According to DFT-HSE06, beta-CuNb<sub>2</sub>O<sub>6</sub> has a computed smallest direct band-gap energy E<sub>g</sub>,dir of 3.21 eV. At the DFT-r2SCAN level, BaInI<sub>3</sub> (space group P2<sub>1</sub>/c) shows an average volume per atom of 44.7 Å³ per atom. At the a fit to the RPA's screening (on r2SCAN's bands) level, Li<sub>2</sub>TiGeO<sub>5</sub> (space group P4/nmm) shows a range-separation parameter of 1.38 Å⁻¹. According to DFT-r2SCAN, LaAgZn<sub>6</sub>Al<sub>4</sub>Ta<sub>4</sub>O<sub>24</sub> (space group P23) has a mass per unit volume of 7.47 g/cm3 and an atomization energy per atom of 5.85 eV atom⁻¹. According to DFT-PBEsol, TaNb2O3 (space group P4/mmm) has an average volume per atom of 12.3 Å³ per atom. At the DFT-r2SCAN level, Ca<sub>3</sub>AlP<sub>3</sub> (space group P6<sub>3</sub>/m) shows a mass per unit volume of 2.20 g/cm3, a signed distance to the hull of all other phases (positive above) of 92 meV atom⁻¹ and an atomization energy per atom of 4.05 eV atom⁻¹. At the DFT-r2SCAN level, TbCrSi (space group P4/nmm) shows an average volume per atom of 19.8 Å³ per atom. At the DFT-r2SCAN level, the (210) surface of CdGeN<sub>2</sub> (space group Pna2<sub>1</sub>) shows an E<sub>surf</sub> of 1.58 J m-2. According to RPBE, the (11-3) surface of Y<sub>15</sub>Ga<sub>3</sub>TeS<sub>11</sub> (space group P1) (remark: on the first side of (11−3), N next to Y, H to Ga and Y) has a RPBE energy barrier for dissociative chemisorption of NH<sub>3</sub>(g) of 0.16 eV, a DFT-RPBE NH<sub>3</sub> dissociation barrier relative to the adsorbed molecule of 0.90 eV, an E<sub>TS</sub> for NH<sub>3</sub> dissociation in RPBE of 0.16 eV and a RPBE dissociative adsorption energy of NH<sub>3</sub> (adjacent fragments) of -0.75 eV. At the DFT-r2SCAN level, Y<sub>2</sub>ZnAl<sub>3</sub> (space group Fmmm) shows a mass per unit volume of 4.30 g/cm3, a signed distance to the hull of all other phases (positive above) of 14 meV atom⁻¹, an atomization energy per atom of 3.95 eV atom⁻¹ and a N(E<sub>F</sub>) of 0.44 per eV per atom. According to DFT-r2SCAN, Zn4Be3Si3O12S (space group P-43n) has a formation energy of -2.52 eV atom⁻¹. At the DFT-r2SCAN level, Ni<sub>4</sub>GaSi<sub>7</sub> (space group P-43m) shows a formation energy of -0.38 eV atom⁻¹.